As measured, AlLiO2 (P41212) has a = 5.169, c = 6.268 Å (γ, tetragonal). With DFT-PBEsol, we obtain for tetragonal γ-AlLiO2 a lattice constant a of 5.175 Å and a lattice constant c of 6.263 Å. Calculations on a (11-20) thin film of BiCsF6 (approx. thickness 8 Å, Cl instead of the outermost F) with DFT-PBEsol yield an electron affinity of 5.94 eV. With DFT-PBE, we obtain for indium substituting for hafnium (InHf) in a sheet of TiHfS2Se2 (doped with 25% indium) a density of states within about 0.4 eV of the Fermi level of 0.167 states/eV per atom. Calculations on gallium substituting for tungsten (GaW) in a sheet of MoWS4 (doped with 16.7% gallium) with DFT-PBEsol yield a height between the outermost atoms of 3.138 Å, a mean distance from the doped site to its 6 nearest neighbours of 2.465 Å and a change in area per atom of 1.845 %. Calculations on a neutral Ti vacancy in TiNbRu4Al2 (space group R-3m) (32-atom cell, from the pure elements) with r2SCAN+D3(BJ) yield a formation energy of 5.63 eV. Calculations on nitrogen substituting for sulfur (NS) (next to 3 Hf) in trigonal SnHfS4 (space group P-3m1) (1/16 substitution) with PBE+D3(BJ) yield a lattice constant a of 3.618 Å, a lattice constant c of 11.31 Å, a mean distance from the doped site to its 3 nearest neighbours of 2.061 Å and a change in volume per atom of -3.078 %. With hybrid DFT (HSE06), we obtain for the (11-20) face of hexagonal BeZrSi (space group P6_3/mmc) (3.7 Å thick film) a work function of 4.18 eV. With DFT-PBEsol, we obtain for a (0001) thin film of VSi2 (roughly 11 angstroms thick) (remark: doubtful) a density of states within about 0.2 eV of the Fermi level of 0.896 states/eV per atom. Calculations on the (100) surface of Cd2SeTe (space group P4/nmm) (4.2 Å film) with WC (remark: doubtful: it includes the strain energy of another functional's geometry) yield a surface energy of 0.42 J/m². With SevenNet-0 (machine-learned potential), we obtain for Ga6BiPO14 (space group R3m) a volume of 12.1 Å³ per atom. With DFT-PBEsol, we obtain for a neutral vacant titanium site (VTi) in monoclinic TiHfO4 (space group P2_1) (24-site supercell) (remark: doubtful: the moment doesn't fit the electron count, so bands are partly filled on this k-mesh) a net spin moment of the cell of 2.688 μB and a largest spin moment on one atom of 0.795 μB. With RPBE, we obtain for the (100) face of orthorhombic NiFeB2 (space group Pmn2_1) (7.7 Å thick film) (remark: doubtful) a work function of 4.81 eV. With DFT-PBEsol, we obtain for the (10-10) surface of MnBi (space group P63/mmc) (11.0 Å film) a mean distance to the nearest neighbour of 2.767 Å, a distance between the film's outermost nuclei of 9.687 Å and a shortest distance between two atoms of 2.714 Å. With PET-OMAD-S (machine-learned potential), we obtain for rhombohedral Al4C2Si (space group R-3m) (remark: without LO-TO splitting) a highest zone-center phonon frequency of 833 cm⁻¹. With DFT-PBEsol, we obtain for a neutral vacant indium site (VIn) in hexagonal AlInO2 (space group P6_3/mmc) (32-site supercell) a computed gap between filled and empty levels of 0.000 eV. With PBEsol+D3, we obtain for a neutral vacant phosphorus site (VP) (site 1 of 3) in orthorhombic Ga6P5As (space group Pmm2) (24-atom supercell, elemental reference states) (remark: doubtful: it includes the strain energy of another functional's geometry) a formation energy of 3.45 eV.